DFT results

HISS run on quartz (SiO2) (P3221), vacancy–tin defect pair (v_Si–Sn_Si), total magnetic moment 0 μB for q = -2 and 1 μB for q = -3 (remark: the same atoms are lower as another defect; it has rearranged away from the named sites; one charge is never the lowest (negative U); an unsure charge correction; this method missed its lab check) finished: trap level E_t − E_v (-2/-3) = 7.98 eV, trap depth E_c − E_t (-2/-3) = 0.99 eV
PBEsol ΔSCF on r²SCAN+rVV10 geometries run on hydroxylated bixbyite In2O3(111), with 3.4 bridging OH per nm², O atom (in HO2; bonded to O, and to 2 In of the surface) of the adsorbed product of the step OH* + H2O2 → OOH* + H2O, coverage 0.56 per nm² (remark: the product may have lower forms; less sure, as electrons probably drifted into a level that the hole pulls down) finished: E_B(O 1s) (adsorbate-free surface E_vac = 0, calibrated to one experimental line) = 536.34 eV, O 1s core-level shift with respect to the substrate line = 2.29 eV
r²SCAN+rVV10 run on single Cd atom on unsupported 1H-phase MoTe2 monolayer with one substitutional O at an upper-face Te site, at the saddle point for penetration through the sheet finished: deformation energy, E_def, of the 2D sheet = 3.71 eV
PBEsol run on tetragonal polymorph of ZrO2 (P42/nmc) with 3.12% of its cation sites taken by Y and 3.12% by V, σ = 0, single SQS configuration, Zr30YVO64 (remark: the same calculation in r2SCAN+rVV10 missed its lab check) finished: energy difference from the polar Pca2_1 phase, E − E(Pca2_1) = -4.3 meV per formula unit